Computed values

crystal	system	method	remark	result
gaseous AlMe2(nPr)	name: dimethyl(propyl)aluminium	B2GP-PLYP-D3(BJ)//ωB97X-D3(BJ)	-	IE_v 9.15 eV; adiabatic ionization energy (AIE) 8.24 eV
amorphous Ta2O5 with 4.7 OH/nm², functionalized by O-H* + MoF6 → O-MoF5* + HF	reaction MoF5* + H2 → MoHF4* + HF, 1.27 nm² surface unit cell	r2SCAN+rVV10	one patch of a glass that a learned potential made; the precursor's own reaction is doubtful; the slab has a lower form	transition-state Bader charge of the reacting Mo atom 2.97 e; transition-state Bader charge of the reacting F atom -0.69 e
low-density a-InGaZnO4 (ρ = 5.53 g/cm³)	O atom (neighbours Ga at 1.84 Å (which has 4 O), Ga at 1.84 Å (4 O), Zn at 1.93 Å (4 O)), pristine, quenched model 3, 1 eV broadening, energies calibrated against the measured ZnO peak	r2SCAN with half a core hole	such values missed their lab check; a learned potential made the glass	oxygen K-edge XAS onset (0.25 Mb cross-section threshold) 532.70 eV; normalized first moment of the O K-edge XAS spectrum over 528–548 eV 539.34 eV; O K-edge XANES peak energy (peak 1 of 4) 535.5 eV; energy of the 2nd of 4 maxima in the oxygen K-edge X-ray absorption spectrum 538.5 eV; position of the 3rd of 4 oxygen K-edge X-ray absorption peaks 541.8 eV; location of the 4th of 4 maxima in the O K-edge absorption cross-section 545.3 eV
anatase TiO2 with 2 Al for Ti and 1 O vacancy in 12 formula units	lowest arrangement found, stress-free, space group C2/m, the ideal anatase cell's axes a ≤ b, single domain at 0 K and fixed strain	r2SCAN+rVV10 with PBEsol's Born charges and ε∞	this method missed its lab check	average static permittivity ⟨εs⟩ 30.6; total (electronic + ionic) dielectric constant along a 32.3; static permittivity εb 38.4; static relative permittivity along the c axis 21.0
α-cristobalite SiO2(101) with 4.9 Q3 silanols (single Si-OH) per nm²	reaction O-H* + Ir(MeCp)(chd) → O-Ir(chd)* + MeCpH (first ligand exchange; chd = 1,3-cyclohexadiene), surface cell area 1.63 nm²	ωB97M-V//r2SCAN+rVV10	r2SCAN+rVV10 missed its lab check on barriers	surface reaction barrier from the adsorbed reactant, E_act 1.80 eV; saddle-point energy relative to the separated reactants 0.83 eV; Ea,rev (from adsorbed products) 0.67 eV; effective energy barrier including the desorption step (largest climb from any state to any later state) 2.66 eV
the reaction AlH3(N(CH3)3)* → AlH2(N(CH3)3)* + H* on Al-terminated RuAl(100) precovered with 14.9 Al per nm²	1.07 nm² cell	harmonic transition-state theory on RPBE//rev-vdW-DF2	a bond is so stretched that an adsorbate may be little more than its pieces; an adsorbed state may be short-lived; the layer is metastable; may be too fast, as any rise to the separated fragments isn't counted	log10 of the forward rate constant in s⁻¹ at 200 °C 8.6; log10 of the forward rate constant in s⁻¹ at 300 °C 9.1; log10 of the forward rate constant in s⁻¹ at 400 °C 9.5
gas-phase reaction Mo(cyclo[CH2CHCHCHCHCHCH])(CO)2 + HOSiH2OSiH2OH → MoH(cyclo[CH2CHCHCHCHCHCH])(OSiH2OSiH2OH)(CO)2	second reactant: a molecular model of a pair of neighbouring silanols; surface modeled: silica	transition-state theory with Eckart tunneling on PBE0-D3(BJ)//ωB97X-D3(BJ)	not checked against measurements; a proton relay through the neighboring OH wasn't searched, and can be far lower; overstated, as the saddle lies below the reactants	log10 k_HPL at 100 °C (k in cm³/molecule/s) -14.9; log10 k_HPL at 200 °C (k in cm³/molecule/s) -15.3; log10 k_HPL at 300 °C (k in cm³/molecule/s) -15.6; log10 k_HPL at 400 °C (k in cm³/molecule/s) -15.7
gas-phase reaction ZrH4 → ZrH3 + H	-	a collision-limit estimate on ωB97M(2)//PBE0-D3(BJ)	not checked against measurements	log10 of an upper bound on the high-pressure rate constant in s⁻¹ at 200 °C -15.9; log10 of an upper bound on the high-pressure rate constant in s⁻¹ at 300 °C -10.1; log10 of an upper bound on the high-pressure rate constant in s⁻¹ at 400 °C -6.1
wurtzite-structure AlN with an overall cation-site B fraction of 25% and the dopants filling adjacent cation layers along c in turn	Al36B12N48 cell at its equilibrium lattice parameters	r2SCAN+rVV10	not checked against measurements	unit-cell dimension a 3.091 angstrom; lattice constant c 4.723 angstrom
complexation equilibrium [Co(H2O)6]²⁺ + Cl⁻ ⇌ [CoCl(H2O)5]⁺ + H2O in water	-	ωB97M-V/SMD//B3LYP-D4 with no outer waters	this method missed its lab check; the method's mean absolute error on like measurements is 8.1 log units	log K for binding at 25 °C 7.4; standard free energy of reaction (ΔG°_r, 25 °C) -42.3 kJ/mol
amorphous multicomponent oxide with In, Ga and Zn cations in a mole ratio of 2:2:1	In atom (bonded to 6 O at 2.11 to 2.49 Å), quenched sample no. 2, free of defects	HSE06 on r2SCAN geometries	such values missed their lab check, which had only other elements; a learned potential made the glass	C_Q(¹¹⁵In) -111 MHz
gaseous TiF3(py)	name: trifluoro(pyridine)titanium	ωB97M-V//ωB97X-D3(BJ)	not checked against measurements	adiabatic ionization energy (AIE) 6.74 eV
the gas-phase reaction W(CO)5(PH3) → W(CO)4(PH3) + CO	-	r2SCAN-D4//PBE0-D3(BJ)	this method missed its lab check	bond dissociation energy at 298 K (as an enthalpy) 203.3 kJ/mol
HF-covered Si(110):H (one H atop each top-layer Si atom, 3.2 adsorbed HF per nm²)	removal of one surface atom as SiF2(g), surface unit cell of 1.25 nm²	HSE06//r2SCAN+rVV10	not checked against measurements; a rebuilt layer, which a real surface needn't reach; an upper bound	E_rem, lowest value among the sites found, any ligands sourced from the surface 1.85 eV
the gas-phase reaction AgCl(NMe3) → AgCl + NMe3	-	r2SCAN-D4//PBE0-D3(BJ)	not checked against measurements	bond dissociation energy at 298 K (as an enthalpy) 141.0 kJ/mol
AB-type Mo-on-Mo(110) thermal ALD (A = Mo(acac)3, B = NH3)	doses: 10 Pa for 2 s then 100 Pa for 10 s, with 5 s purges, acac: acetylacetonate	a mean-field microkinetic model on RPBE//rev-vdW-DF2 (worse than guessing on published processes)	this model missed its lab check; the precursor already loosens a ligand as it lands; the model has no sink for the precursor's carbon, so any that stays limits growth; no growth of Mo, with solid C favoured; that may be false, as this functional puts deposition too far uphill	net Mo loading per cycle at T = 300 °C 0.00 atoms/nm²
Si(ads) on TaSi2(10-12) with Si termination	1.53 nm² surface supercell	rev-vdW-DF2	not checked against measurements; lies above a mixture of thinner and denser layers in rev-vdW-DF2	E_form per adsorbate (mean, 2.0 nm⁻², reference states SiH4(g), H2(g)) -0.37 eV
the aqueous conversion of [Ce(NO3)(OH)(H2O)6]⁺ (distorted tricapped trigonal prismatic, doublet, ligand bound by 2 O) to [Ce(NO3)(OH)(H2O)5]⁺ (dodecahedral, doublet, ligand bound by 2 O)	balanced by liquid water; ligand, in any protonation state: nitrate	r2SCAN-D4/SMD//B3LYP-D4 with no outer waters	not checked against measurements; Ce's f orbital was held fixed, which can move it by several kJ/mol	ΔG⦵ at 25 °C 11.3 kJ/mol
SiF4(ads) on clean W(110)	intact molecule, surface coverage 0.88 nm^-2	r2SCAN+rVV10	partly dissociated, with a bond stretched by over 18%; at best metastable, as a reacted form is lower in r2SCAN+rVV10	shortest bond length between an Si atom of the adsorbate and an W atom of the surface 2.55 angstrom; shortest bond length between an F atom of the adsorbate and an W atom of the surface 2.12 angstrom; largest change in d(Si–F) from the free to the adsorbed molecule 0.286 angstrom
zinc-blende Si0.5Ge0.5	carbon interstitial, an ordered alloy, charge 0, C2v symmetry, local vibrational mode: the 2nd highest of 3, mainly a stretch of Ge-C	r2SCAN	-	mode kinetic energy fraction on the defect C 0.88; fractional contribution to the mode kinetic energy from a Ge neighbour 1.84 Å away from the C of the defect 0.09; vibration angle of the defect's C atom from a ⟨100⟩ direction 0 °
SiCl2 on (010)-oriented NiSi with a mixed Ni/Si terminating layer (crystal axes chosen so that b < a < c)	-	detailed balance with unit sticking on RPBE//rev-vdW-DF2	the same calculation in rev-vdW-DF2 missed its lab check on binding energies	log10 of the desorption rate constant in s⁻¹ at 200 °C -2.1; log10 of the desorption rate constant in s⁻¹ at 300 °C 1.2; log10 of the desorption rate constant in s⁻¹ at 400 °C 3.5
amorphous FeSi2	melt-quenched, begun with parallel moments	PBEsol	a learned potential made the glass	typical dNN(Fe–Fe) 2.70 angstrom; characteristic distance from Fe to its nearest Si neighbour 2.23 angstrom; typical dNN(Si–Si) 2.45 angstrom
polar orthorhombic (Pca21) Hf0.5Zr0.5O2 with Gd on 6.25% of the cation sites and F on 3.12% of the anion sites	stress-free, one quasi-random Hf15Zr15Gd2O62F2 cell	LDA	not checked against measurements	Hill bulk modulus, BH 225 GPa; isotropic aggregate shear modulus, (GV + GR)/2 109 GPa
Ga⁺ + NCO⁻ ion-pair channel in electron collisions with gas-phase Ga(NCO)	-	PBE0-D3(BJ)//ωB97X-D3(BJ)	not checked against measurements	thermochemical threshold Eth(0 K) 7.22 eV
fluorinated β-Ga2O3(010), with 11.6 F per nm²	ligand transfer F* + Hacac → acac* + HF, which hands acac to a top Ga atom (originally bonded to 3 F and 2 O), 1.37 nm² cell	rev-vdW-DF2//r2SCAN+rVV10	not checked against measurements; the surface is metastable, as it has a lower form	adsorption energy before reaction (negative if bound) -1.69 eV; energy of reaction between the separated reactants and the separated products -0.63 eV; final-state energy before desorption, relative to the separated reactants -1.22 eV; reaction energy of the product desorption step 0.58 eV; ΔE (separated reactants → separated products, most stable surface structure found) -0.87 eV
CaTiO3 with the perovskite structure	(001) film at +2% biaxial strain, space group Pmn21, pseudocubic axes a ≤ b	LDA	not checked against measurements	mean polar off-centring of titanium along the a axis 0.075 angstrom; average Ti polar off-centering along b 0.075 angstrom; average Ti polar off-centering along c 0.000 angstrom
[GeF2(OH)3]⁻(aq)	TBPY-5 geometry, singlet spin state	B3LYP-D4/C-PCM with no outer waters	-	highest harmonic frequency 3790 cm^-1
CHCHCHCHCH* on the Si-terminated hexagonal MoSi2(10-11) surface	-	RPBE//rev-vdW-DF2	the same calculation in rev-vdW-DF2 missed its lab check	formation energy referenced to gas-phase CH4 and H2 6.45 eV
hydroxylated monoclinic HfO2(-111) with 2.3×10¹⁴ cm⁻² terminal and 2.3×10¹⁴ cm⁻² bridging OH groups	reaction O-H* + SiH3(NSi2H6) → O-SiH3* + disilazane (first ligand exchange), surface cell area 1.31 nm²	RPBE//r2SCAN+rVV10	not checked against measurements; a more strongly bound state lies off this path	adsorption energy before reaction (negative if bound) 0.29 eV
surface reaction NHNH_ads → NHN_ads + H_ads on single-crystal Ru(0001)	-	harmonic transition-state theory on optB88-vdW//rev-vdW-DF2	the same calculation in rev-vdW-DF2 missed its lab check on barriers	log10 of the forward rate constant in s⁻¹ at 200 °C 3.7; log10 of the forward rate constant in s⁻¹ at 300 °C 5.4; log10 of the forward rate constant in s⁻¹ at 400 °C 6.6; log₁₀(k_−1/s⁻¹), reverse step, per site with θ = 1 for each reacting adsorbate, T = 300 °C 2.7; log10 γ at 300 °C, γ = reaction probability per gas-surface collision 0.0
ZnO (P63mc) with Ge on 2.08% of the Zn sites (8.8×10²⁰ cm⁻³)	periodic array of neutral dopants, at the undoped r2SCAN lattice, no spin-orbit coupling	TASK on r2SCAN geometries	the same calculation in HSE06 missed its lab check	band-filling shift of the absorption edge for as many electrons in the rigid bands of the dopant-free host 1.584 eV; rigid-band electron optical effective mass of the undoped host at equal carrier density 0.506 m_0; unscreened plasma energy of the undoped host in the rigid-band approximation at the same electron concentration 2.19 eV
AlN in the B4 (wurtzite) structure	-2% biaxial strain in the (0001) plane of the film	PBEsol	the same calculation in r2SCAN+rVV10 missed its lab check	kt² 4.3 %